Relaxed structures from a DFT study of a Ga vacancy near the interface of HfO2 on GaN(0001)

They can include metastable forms and reference structures, such as a clean host or a free molecule. Learned potentials proposed many of the starting structures, and made any amorphous part.

A periodic cell (Ga74H4Hf36N75O73, charge +3), relaxed in r2SCAN:
262
Lattice="11.4785 0 0 -0.4415 11.47 0 0.3635 -0.1144 23.3649" pbc="T T T"
N 10.283 7.913 0.021
N 1.024 10.348 0.032
N 6.706 0.438 0.077
N 8.916 2.645 0.093
N 5.746 3.46 0.093
N 0.576 1.668 0.162
N 2.558 4.04 0.151
N 10.963 4.751 0.155
N 1.865 7.054 0.178
N 7.003 8.672 0.218
N 3.66 1.042 0.32
N 7.994 5.693 0.278
N 4.82 6.483 0.301
N 9.335 10.971 0.292
N 4.135 9.345 0.357
Ga 8.851 9.104 0.631
Ga 4.345 4.632 0.749
Ga 2.806 10.664 0.713
Ga 8.477 0.885 0.761
Ga 5.39 1.69 0.827
Ga 10.703 2.963 0.807
Ga 7.523 3.838 0.773
Ga 1.238 5.324 0.846
Ga 9.853 6.163 0.758
Ga 5.848 10.111 0.849
Ga 2.251 2.268 0.896
Ga -0.33 11.434 0.91
Ga 6.618 6.904 0.974
Ga 3.446 7.643 1.039
N 8.484 0.778 2.736
N 9.765 6.119 2.742
N 8.902 9.17 2.687
N 2.756 10.711 2.735
N 5.405 1.571 2.772
N 2.287 2.279 2.833
N 10.666 3.03 2.783
N 7.574 3.836 2.75
N 4.45 4.61 2.754
N 1.346 5.298 2.753
N 5.828 9.999 2.811
N -0.362 11.428 2.827
N 6.638 6.899 2.883
N 3.334 7.586 3.119
Ga 6.736 0.317 3.426
Ga 3.659 1.07 3.406
Ga 0.511 1.826 3.442
Ga 8.907 2.56 3.402
Ga 5.804 3.361 3.398
Ga 2.683 4.123 3.383
Ga 11.12 4.847 3.385
Ga 7.992 5.583 3.429
Ga 7.117 8.702 3.422
Ga 9.321 10.947 3.402
Ga 4.899 6.312 3.513
Ga 9.92 7.815 3.483
Ga 4.082 9.533 3.467
Ga 1.087 10.485 3.525
N 2.097 7.473 3.716
N 2.05 7.268 5.069
N 3.644 1.017 5.35
N 5.843 3.328 5.347
N 2.76 4.096 5.349
N 10.266 7.904 5.337
N 9.367 10.954 5.349
N 6.747 0.273 5.361
N 0.534 1.787 5.38
N 8.937 2.557 5.363
N 11.136 4.859 5.355
N 8.068 5.614 5.372
N 5.005 6.358 5.424
N 7.192 8.675 5.37
N 4.118 9.462 5.384
N 1.002 10.205 5.377
Ga 0.545 8.416 5.942
Ga 11.545 0.02 6.023
Ga 8.501 0.776 6.017
Ga 5.419 1.538 5.983
Ga 2.312 2.291 5.983
Ga 10.69 3.065 6.029
Ga 7.61 3.822 6.004
Ga 4.527 4.579 6.018
Ga 1.414 5.28 5.972
Ga 9.821 6.098 6.037
Ga 6.763 6.892 6.04
Ga 3.755 7.672 6.027
Ga 5.891 9.967 6.028
Ga 2.795 10.721 6.041
Ga 8.928 9.205 6.052
N 11.572 -0.001 7.947
N 5.422 1.507 7.908
N 2.314 2.289 7.916
N 7.621 3.815 7.944
N 4.529 4.587 7.941
N 1.427 5.373 7.91
N 3.625 7.645 7.944
N 0.546 8.384 7.883
N 8.507 0.739 7.957
N 10.712 3.068 7.989
N 9.814 6.12 7.969
N 6.723 6.896 7.98
N 8.939 9.173 7.981
N 5.854 9.926 7.958
N 2.759 10.695 7.951
Ga 3.658 1.027 8.549
Ga 5.843 3.285 8.544
Ga 2.77 4.067 8.543
Ga 0.978 10.19 8.547
Ga 6.732 0.236 8.599
Ga 0.569 1.772 8.603
Ga 8.929 2.521 8.585
Ga 11.137 4.866 8.632
Ga 8.037 5.606 8.598
Ga 4.954 6.363 8.614
Ga 1.867 7.14 8.598
Ga 10.244 7.896 8.633
Ga 4.093 9.429 8.611
Ga 7.171 8.674 8.667
Ga 9.385 10.949 8.655
N 6.73 0.206 10.53
N 3.674 1.012 10.458
N 8.919 2.487 10.543
N 5.833 3.261 10.456
N 2.788 4.045 10.468
N 8.005 5.591 10.529
N 4.06 9.417 10.547
N 0.96 10.191 10.467
N 0.588 1.77 10.566
N 11.138 4.868 10.629
N 4.909 6.362 10.566
N 1.828 7.122 10.557
N 10.221 7.888 10.579
N 7.15 8.678 10.609
N 9.401 10.938 10.602
Ga 7.57 3.788 11.039
Ga 2.398 2.272 11.12
Ga 10.694 3.041 11.067
Ga 4.551 4.534 11.134
Ga 1.499 5.284 11.136
Ga 0.498 8.448 11.111
Ga 2.731 10.718 11.065
Ga 11.605 -0.026 11.236
Ga 8.468 0.673 11.177
Ga 5.428 1.499 11.162
Ga 6.699 6.892 11.175
Ga 3.59 7.658 11.196
Ga 9.727 6.129 11.285
Ga 5.799 9.945 11.279
Ga 8.915 9.162 11.356
O 2.491 11.01 12.839
O 10.589 2.821 12.916
O 7.489 3.645 12.887
O 2.089 5.264 12.935
H 8.909 9.25 12.905
O 5.411 1.256 12.959
O 2.521 2.352 12.999
O 4.819 4.216 12.955
O 9.224 6.264 13.039
O 6.402 6.848 13.006
O 0.632 8.615 12.974
O 0.33 0.057 13.105
O 8.312 0.602 13.096
O 3.383 7.848 13.071
O 5.643 9.921 13.126
Hf 0.689 1.912 13.932
Hf 8.802 2.463 13.881
Hf 1.515 7.022 13.886
Hf 3.942 0.785 14.122
Hf 6.474 5.057 14.109
Hf 5.105 7.98 14.201
Hf 1.214 10.177 14.318
Hf 3.369 4.336 14.357
O 4.713 6.005 14.646
O 11.397 5.965 14.631
Hf 6.86 11.039 14.602
O 8.793 4.14 15.007
Hf 9.385 6.217 14.981
O 6.765 8.978 14.974
O 1.889 0.813 15.146
O 1.464 3.398 15.107
O 3.079 10.414 15.13
O 10.428 1.844 15.325
O 4.007 2.478 15.414
O 2.396 5.903 15.411
O 5.57 0.339 15.546
O 7.734 1.735 15.54
O 1.402 8.282 15.463
O 7.387 6.361 15.629
O 5.949 4.084 15.805
O 11.316 10.198 15.78
O 8.49 10.682 15.885
O 4.219 8.313 16.128
O 9.658 7.937 16.223
Hf 0.649 4.893 16.253
Hf 10.628 0.171 16.645
Hf 5.987 2.176 16.697
Hf 7.749 8.738 16.665
O 9.914 5.268 16.773
Hf 4.157 10.317 16.831
Hf 2.505 2.094 16.893
Hf 9.259 3.12 16.858
Hf 2.903 7.067 17.044
Hf -0.017 8.579 17.125
O 6.184 10.095 17.144
O 2.39 4.195 17.241
Hf 6.536 5.44 17.423
O 4.488 5.798 17.382
O 0.74 6.537 17.411
O 0.811 1.257 17.559
O 7.459 3.437 17.602
O 11.252 3.641 17.587
O 3.492 0.411 17.682
O 2.006 8.849 17.9
O 9.733 1.448 17.993
O 6.707 7.478 17.957
O 10.579 10.187 18.145
O 4.277 2.69 18.158
O 6.087 0.872 18.359
Hf 10.301 5.588 18.749
O 8.34 5.836 18.739
O 8.15 9.469 18.656
Hf 3.654 4.554 18.822
O 4.364 9.812 18.87
O 10.657 7.604 19.061
Hf 6.353 10.5 19.141
Hf 11.47 2.332 19.168
O 5.745 4.74 19.234
O 2.906 6.655 19.218
O 1.888 3.183 19.469
Hf 4.294 0.978 19.612
O 9.984 3.755 19.618
Hf 2.804 8.905 19.745
Hf 7.725 7.523 19.761
Hf 9.616 10.448 19.891
O 11.377 0.562 20.21
O 2.342 10.743 20.323
O 8.337 0.112 20.381
O 6.379 8.913 20.501
O 5.474 2.392 20.734
O 5.694 -0.04 20.756
O 8.997 8.667 20.902
O 3.811 4.645 20.985
O 9.86 5.916 21.016
Hf 6.063 4.285 21.123
O 1.167 5.257 21.096
Hf 10.77 7.747 21.125
O 2.814 1.548 21.184
O 7.866 3.34 21.241
O 6.708 6.408 21.233
O 1.351 8.025 21.17
O 3.963 7.992 21.185
O 11.096 9.859 21.213
O 11.482 2.801 21.311
Hf 7.074 1.258 21.448
Hf 2.702 6.372 21.429
Hf 1.383 0.003 21.499
Hf 1.919 3.381 21.545
Hf 9.876 3.941 21.645
Hf 5.708 8.032 22.128
H 9.792 10.867 22.642
H 3.963 1.04 22.668
H 8.216 5.805 22.653
Ga 1.028 8.383 23.266

A periodic cell (Ga74H4Hf36N75O73, charge +1), relaxed in r2SCAN:
262
Lattice="11.4785 0 0 -0.4415 11.47 0 0.3635 -0.1144 23.3649" pbc="T T T"
N 10.274 7.856 0.034
N 1.042 10.261 0.046
N 6.715 0.404 0.083
N 8.936 2.579 0.069
N 5.765 3.392 0.068
N 2.566 3.95 0.059
N 10.944 4.68 0.098
N 1.854 6.965 0.129
N 0.556 1.527 0.202
N 7 8.626 0.219
N 7.985 5.65 0.284
N 4.805 6.433 0.255
N 4.144 9.299 0.326
N 9.347 10.895 0.339
N 3.683 0.974 0.351
Ga 4.346 4.573 0.724
Ga 8.839 9.044 0.686
Ga 8.494 0.821 0.774
Ga 10.726 2.874 0.822
Ga 7.54 3.784 0.768
Ga 1.234 5.213 0.823
Ga 9.85 6.098 0.772
Ga 2.82 10.608 0.773
Ga 5.397 1.636 0.867
Ga 2.244 2.185 0.878
Ga 5.853 10.076 0.864
Ga 6.593 6.858 0.976
Ga -0.302 11.305 1.009
Ga 3.419 7.587 1.062
N 8.513 0.721 2.746
N 7.576 3.797 2.742
N 4.427 4.582 2.72
N 1.307 5.138 2.678
N 9.752 6.058 2.742
N 8.91 9.094 2.714
N 5.415 1.551 2.799
N 2.292 2.205 2.811
N 10.671 2.907 2.78
N 5.867 9.992 2.809
N 2.801 10.696 2.753
N 6.574 6.866 2.883
N -0.259 11.21 2.909
N 3.318 7.733 3.051
Ga 6.753 0.292 3.436
Ga 3.646 1.004 3.412
Ga 0.544 1.675 3.438
Ga 8.909 2.509 3.405
Ga 5.787 3.354 3.392
Ga 2.653 4.056 3.35
Ga 11.12 4.753 3.362
Ga 7.955 5.561 3.42
Ga 7.111 8.662 3.426
Ga 9.368 10.878 3.42
Ga 4.749 6.341 3.478
Ga 9.971 7.751 3.5
Ga 4.111 9.481 3.454
Ga 1.226 10.034 3.583
N 1.924 7.864 3.708
N 1.922 7.352 5.142
N 5.825 3.349 5.345
N 2.731 4.101 5.322
N 11.108 4.853 5.331
N 6.743 0.284 5.375
N 3.634 1.037 5.362
N 0.522 1.781 5.378
N 8.925 2.557 5.368
N 8.03 5.624 5.367
N 4.917 6.397 5.402
N 10.256 7.907 5.363
N 7.167 8.676 5.376
N 4.111 9.5 5.398
N 9.357 10.947 5.37
N 0.998 10.228 5.468
Ga 1.419 5.435 5.804
Ga 11.555 0.014 6.017
Ga 8.499 0.775 6.019
Ga 5.403 1.552 5.973
Ga 2.293 2.316 5.966
Ga 10.697 3.075 6.005
Ga 7.595 3.828 5.992
Ga 4.484 4.602 5.986
Ga 9.803 6.096 6.019
Ga 6.697 6.896 6.012
Ga 3.646 7.729 6.005
Ga 0.543 8.444 6.023
Ga 5.867 9.976 6.029
Ga 8.911 9.193 6.05
Ga 2.781 10.745 6.056
N 1.409 5.414 7.849
N 5.408 1.53 7.91
N 2.296 2.312 7.913
N 7.606 3.832 7.941
N 4.509 4.608 7.925
N 11.552 0.022 7.963
N 8.494 0.758 7.969
N 10.699 3.086 7.982
N 9.791 6.136 7.964
N 6.697 6.91 7.968
N 3.602 7.677 7.955
N 0.507 8.414 7.96
N 8.917 9.187 7.989
N 5.839 9.95 7.969
N 2.748 10.726 7.982
Ga 5.824 3.311 8.529
Ga 2.73 4.109 8.494
Ga 6.715 0.26 8.596
Ga 3.641 1.059 8.55
Ga 0.554 1.792 8.593
Ga 8.921 2.543 8.575
Ga 11.139 4.89 8.586
Ga 8.017 5.625 8.583
Ga 4.923 6.391 8.587
Ga 1.844 7.155 8.591
Ga 10.217 7.909 8.647
Ga 4.075 9.453 8.612
Ga 0.962 10.221 8.564
Ga 7.149 8.691 8.652
Ga 9.373 10.964 8.652
N 2.766 4.079 10.442
N 6.711 0.237 10.538
N 3.658 1.051 10.47
N 8.908 2.514 10.546
N 5.824 3.287 10.451
N 7.989 5.617 10.527
N 0.948 10.224 10.494
N 0.577 1.796 10.568
N 11.12 4.892 10.613
N 4.891 6.39 10.552
N 1.811 7.148 10.569
N 10.199 7.909 10.6
N 7.133 8.706 10.602
N 4.045 9.448 10.559
N 9.389 10.959 10.61
Ga 7.559 3.813 11.039
Ga 2.379 2.313 11.117
Ga 10.687 3.067 11.062
Ga 4.53 4.562 11.096
Ga 1.476 5.312 11.116
Ga 0.481 8.476 11.114
Ga 2.719 10.754 11.075
Ga 11.591 0.006 11.245
Ga 8.455 0.699 11.165
Ga 5.411 1.53 11.172
Ga 6.678 6.92 11.152
Ga 3.574 7.685 11.186
Ga 9.714 6.146 11.285
Ga 5.785 9.972 11.274
Ga 8.894 9.185 11.359
O 10.595 2.834 12.916
O 7.5 3.684 12.903
O 4.8 4.243 12.924
O 2.054 5.28 12.927
H 8.873 9.27 12.91
O 2.493 11.055 12.855
O 5.387 1.299 12.975
O 2.504 2.426 13.013
O 6.397 6.906 12.99
O 0.623 8.642 12.986
O 0.325 0.092 13.12
O 8.307 0.62 13.088
O 9.237 6.261 13.055
O 3.374 7.879 13.07
O 5.637 9.952 13.129
Hf 8.807 2.481 13.88
Hf 1.517 7.05 13.883
Hf 0.687 1.938 13.964
Hf 6.437 5.105 14.072
Hf 3.923 0.831 14.159
Hf 5.103 8.028 14.193
Hf 3.334 4.344 14.312
Hf 1.221 10.208 14.325
O 4.698 6.034 14.614
Hf 6.851 11.083 14.596
O 11.414 5.991 14.66
O 8.925 4.124 15.032
Hf 9.405 6.207 14.995
O 6.763 9.012 14.985
O 1.888 0.826 15.143
O 3.082 10.446 15.144
O 1.473 3.408 15.189
O 10.442 1.837 15.337
O 3.978 2.538 15.441
O 2.406 5.905 15.404
O 7.745 1.735 15.515
O 1.435 8.295 15.464
O 5.56 0.383 15.551
O 7.408 6.338 15.577
O 6.011 4.1 15.77
O 11.319 10.185 15.789
O 8.491 10.713 15.875
O 4.238 8.361 16.119
O 9.656 7.948 16.23
Hf 0.664 4.939 16.297
Hf 10.653 0.168 16.649
Hf 5.993 2.215 16.691
Hf 7.778 8.823 16.663
O 9.945 5.28 16.84
Hf 9.322 3.129 16.872
Hf 4.153 10.366 16.851
Hf 2.496 2.195 16.996
Hf 2.922 7.107 17.015
Hf -0.017 8.582 17.152
O 6.172 10.137 17.159
O 4.582 5.842 17.319
O 2.378 4.328 17.363
Hf 6.62 5.449 17.387
O 0.767 6.597 17.415
O 0.805 1.208 17.518
O 7.511 3.455 17.588
O 11.324 3.622 17.61
O 3.512 0.503 17.686
O 6.767 7.491 17.897
O 2.012 8.896 17.88
O 9.762 1.437 18.014
O 4.404 2.82 18.08
O 10.549 10.179 18.166
O 6.073 0.909 18.356
O 8.107 9.524 18.674
Hf 3.785 4.688 18.786
Hf 10.329 5.575 18.84
O 8.377 5.85 18.814
O 4.348 9.827 18.869
O 2.995 6.721 19.133
O 10.662 7.602 19.081
Hf 11.504 2.249 19.16
O 5.842 4.839 19.228
Hf 6.308 10.554 19.172
O 2.137 2.691 19.316
Hf 4.257 1.139 19.6
O 10.042 3.691 19.643
Hf 7.664 7.563 19.743
Hf 2.791 8.93 19.738
Hf 9.576 10.455 19.921
O 11.328 0.545 20.261
O 2.23 10.722 20.316
O 8.299 0.134 20.42
O 6.322 8.934 20.511
O 5.488 2.481 20.683
O 1.325 5.116 20.741
O 5.636 0.046 20.751
O 3.888 4.677 20.941
O 8.957 8.652 20.89
Hf 6.144 4.347 21.128
O 9.998 5.85 21.056
O 1.313 7.949 21.118
O 7.905 3.361 21.249
O 6.739 6.434 21.239
Hf 10.737 7.762 21.152
O 3.937 7.955 21.167
O 2.904 1.455 21.343
O 11.666 2.793 21.28
O 11.05 9.852 21.262
Hf 2.119 3.329 21.433
Hf 2.671 6.373 21.408
Hf 7.042 1.299 21.489
Hf 1.353 -0.012 21.583
Hf 9.982 3.868 21.679
Hf 5.672 8.032 22.164
H 3.994 0.948 22.697
H 8.231 5.761 22.657
H 9.839 10.775 22.693
Ga 1.018 8.307 23.323

A periodic cell (Ga74H4Hf36N75O73, charge +2, net moment 1 μB), relaxed in r2SCAN:
262
Lattice="11.4785 0 0 -0.4415 11.47 0 0.3635 -0.1144 23.3649" pbc="T T T"
N 6.712 0.417 0.07
N 8.94 2.595 0.079
N 5.773 3.371 0.073
N 2.565 3.963 0.077
N 10.944 4.711 0.12
N 4.884 6.364 0.096
N 1.794 7.008 0.088
N 10.226 7.859 0.07
N 0.978 10.259 0.099
N 0.547 1.574 0.19
N 6.964 8.621 0.172
N 7.988 5.636 0.271
N 9.307 10.913 0.31
N 3.655 0.984 0.38
N 4.082 9.364 0.351
Ga 0.537 8.424 0.62
Ga 4.361 4.548 0.698
Ga 1.231 5.244 0.699
Ga 8.806 9.064 0.693
Ga 8.482 0.848 0.774
Ga 10.719 2.904 0.812
Ga 7.541 3.781 0.774
Ga 9.818 6.099 0.808
Ga 3.485 7.516 0.808
Ga 5.882 10.106 0.783
Ga 2.701 10.663 0.843
Ga 5.383 1.63 0.861
Ga 2.222 2.213 0.881
Ga 6.606 6.842 0.948
Ga -0.369 11.378 0.983
N 1.285 5.084 2.643
N 0.349 8.545 2.6
N 8.459 0.757 2.74
N 7.567 3.812 2.748
N 4.438 4.57 2.708
N 3.787 7.696 2.7
N 8.859 9.131 2.702
N 5.809 9.982 2.743
N 5.371 1.543 2.795
N 2.256 2.257 2.824
N 10.66 2.994 2.783
N 9.76 6.097 2.768
N 6.656 6.853 2.844
N 2.709 10.685 2.796
N -0.392 11.412 2.882
Ga 6.705 0.284 3.418
Ga 3.607 1.007 3.425
Ga 8.886 2.528 3.413
Ga 5.796 3.331 3.396
Ga 2.719 4.046 3.418
Ga 11.034 4.797 3.427
Ga 8.01 5.575 3.433
Ga 4.895 6.296 3.447
Ga 10.181 7.871 3.396
Ga 7.112 8.663 3.404
Ga 4.055 9.469 3.43
Ga 9.292 10.907 3.412
Ga 0.493 1.752 3.466
Ga 0.973 10.163 3.466
N 5.798 3.314 5.347
N 6.696 0.238 5.355
N 3.598 0.992 5.365
N 0.492 1.764 5.401
N 8.891 2.526 5.37
N 2.704 4.062 5.361
N 11.08 4.818 5.374
N 8.01 5.594 5.378
N 4.908 6.351 5.373
N 10.203 7.885 5.35
N 7.119 8.652 5.354
N 4.045 9.415 5.362
N 0.946 10.165 5.394
N 9.316 10.925 5.362
N 1.815 7.117 5.633
Ga 11.519 -0.022 6.012
Ga 8.456 0.739 6.019
Ga 5.371 1.515 5.978
Ga 2.269 2.264 5.998
Ga 10.647 3.036 6.043
Ga 7.569 3.804 6.004
Ga 4.471 4.569 6.009
Ga 1.359 5.283 6.027
Ga 9.773 6.106 6.029
Ga 6.683 6.872 6.014
Ga 3.63 7.646 6.025
Ga 0.448 8.415 6.046
Ga 8.877 9.155 6.029
Ga 5.813 9.931 6.014
Ga 2.717 10.682 6.019
N 5.383 1.496 7.91
N 2.277 2.273 7.934
N 7.583 3.801 7.949
N 4.486 4.574 7.941
N 11.531 -0.012 7.956
N 8.464 0.725 7.966
N 10.668 3.05 8.007
N 1.376 5.327 7.989
N 9.774 6.106 7.982
N 6.673 6.878 7.967
N 3.584 7.632 7.978
N 0.474 8.392 7.997
N 8.886 9.157 7.98
N 5.801 9.916 7.952
N 2.714 10.68 7.954
Ga 5.807 3.275 8.544
Ga 6.69 0.222 8.594
Ga 3.62 1.008 8.551
Ga 0.529 1.755 8.61
Ga 8.89 2.506 8.591
Ga 2.73 4.047 8.568
Ga 7.998 5.596 8.592
Ga 4.909 6.353 8.613
Ga 1.814 7.123 8.62
Ga 7.122 8.665 8.646
Ga 4.044 9.42 8.613
Ga 0.936 10.194 8.585
Ga 11.086 4.847 8.658
Ga 10.182 7.885 8.668
Ga 9.349 10.93 8.65
N 6.7 0.206 10.533
N 3.647 1.014 10.47
N 5.814 3.258 10.464
N 2.765 4.042 10.497
N 7.978 5.59 10.536
N 0.934 10.202 10.513
N 0.566 1.768 10.579
N 8.896 2.486 10.557
N 4.88 6.359 10.571
N 1.797 7.121 10.599
N 10.182 7.885 10.62
N 7.115 8.682 10.594
N 4.029 9.421 10.558
N 9.378 10.934 10.61
N 11.105 4.861 10.661
Ga 2.371 2.27 11.141
Ga 10.675 3.032 11.086
Ga 7.549 3.786 11.055
Ga 4.53 4.531 11.133
Ga 0.465 8.452 11.136
Ga 2.708 10.724 11.089
Ga 8.443 0.672 11.168
Ga 5.401 1.497 11.172
Ga 1.469 5.283 11.155
Ga 6.671 6.898 11.152
Ga 3.566 7.66 11.198
Ga 11.576 -0.016 11.269
Ga 9.7 6.121 11.305
Ga 5.771 9.946 11.273
Ga 8.875 9.164 11.363
O 10.607 2.812 12.938
O 7.517 3.674 12.919
H 8.849 9.254 12.912
O 2.502 11.046 12.866
O 5.392 1.281 12.975
O 2.514 2.402 13.033
O 4.822 4.225 12.954
O 2.078 5.276 12.963
O 6.413 6.897 12.991
O 0.634 8.634 13.009
O 0.334 0.096 13.14
O 8.32 0.613 13.085
O 9.247 6.229 13.076
O 3.394 7.874 13.083
O 5.632 9.937 13.128
Hf 8.818 2.473 13.9
Hf 1.553 7.058 13.905
Hf 0.709 1.946 13.994
Hf 6.469 5.103 14.09
Hf 3.932 0.832 14.167
Hf 5.142 8.034 14.183
Hf 3.371 4.356 14.347
Hf 1.235 10.212 14.334
O 4.721 6.032 14.626
Hf 6.877 11.091 14.598
O 11.458 5.989 14.686
Hf 9.447 6.186 15.008
O 6.816 9.011 14.957
O 8.945 4.108 15.059
O 1.896 0.82 15.163
O 1.5 3.418 15.227
O 3.094 10.444 15.158
O 10.467 1.855 15.379
O 5.574 0.382 15.55
O 7.747 1.698 15.497
O 4 2.542 15.452
O 2.438 5.935 15.45
O 1.454 8.29 15.5
O 7.451 6.332 15.569
O 6.047 4.103 15.789
O -0.145 10.176 15.796
O 8.549 10.73 15.857
O 4.296 8.371 16.123
O 9.718 7.947 16.221
Hf 0.719 4.969 16.334
Hf 7.851 8.846 16.617
Hf 10.706 0.181 16.666
Hf 6.032 2.217 16.69
O 10.011 5.262 16.846
Hf 4.201 10.386 16.842
Hf 9.392 3.147 16.9
Hf 2.532 2.211 17.023
Hf 3.006 7.136 17.035
O 6.243 10.147 17.132
Hf 0.016 8.602 17.157
O 4.674 5.878 17.335
O 2.447 4.365 17.385
Hf 6.716 5.45 17.405
O 0.847 1.216 17.541
O 7.561 3.427 17.579
O 0.74 6.602 17.559
O 3.55 0.505 17.686
O 11.409 3.641 17.65
O 6.942 7.492 17.881
O 2.087 8.903 17.887
O 9.816 1.436 18.045
O 4.441 2.813 18.092
O 10.675 10.204 18.198
O 6.118 0.909 18.355
O 8.236 9.571 18.637
Hf 3.878 4.694 18.776
O 8.446 5.755 18.793
Hf 10.433 5.583 18.858
O 4.432 9.867 18.855
O 10.346 7.629 19.129
Hf 6.404 10.555 19.137
Hf 11.537 2.25 19.181
O 5.908 4.808 19.233
O 3.158 6.765 19.164
O 2.175 2.675 19.321
Hf 4.31 1.099 19.6
O 10.065 3.692 19.638
Hf 8.012 7.579 19.628
Hf 2.868 8.996 19.738
Hf 9.66 10.475 19.94
O 11.376 0.581 20.337
O 2.325 10.793 20.31
O 8.362 0.147 20.414
O 6.468 8.867 20.369
O 5.71 0.02 20.746
O 5.53 2.474 20.689
O 1.348 5.128 20.669
O 1.337 7.915 20.801
O 3.91 4.702 20.932
O 9.035 8.76 21.014
Hf 6.175 4.344 21.131
O 10.07 5.877 21.072
O 6.94 6.416 21.137
O 11.182 9.866 21.236
O 0.23 2.863 21.287
O 7.936 3.369 21.257
Hf 2.646 6.447 21.285
Hf 10.829 7.829 21.27
O 3.988 8.079 21.299
O 2.958 1.483 21.378
Hf 2.174 3.345 21.378
Hf 7.089 1.301 21.467
Hf 1.416 -0.014 21.611
Hf 9.996 3.904 21.657
Hf 5.899 7.913 21.964
H 8.265 5.745 22.639
H 3.954 0.959 22.723
H 9.781 10.806 22.664
